First-principles data

B3LYP-D4/C-PCM gives the intermediate in the aqueous cleavage of the Si-H bond of SiH(SiH3)2-H (a cluster model of silicon) by F⁻ (no further explicit waters, etchant at 1 mol/L, associative path; at this point: adduct) a Si–H distance to the leaving group of 1.497 angstrom, a d(Si–F) of the new bond of 1.795 angstrom and a new bond–leaving group bond angle of 90 degrees. DFT-LDA predicts that a bilayer of GaSe-type Ga2SSe (Se-Ga-Ga-S from the bottom) on SnS2 in AbC BaaB stacking (sites lettered from the bottom, anions in capitals, strained to a common lattice) (remark: not checked against measurements) has a vacuum-aligned VBM (upper-side vacuum) of -6.192 eV and a CBM energy referenced to the top-surface vacuum level of -5.632 eV.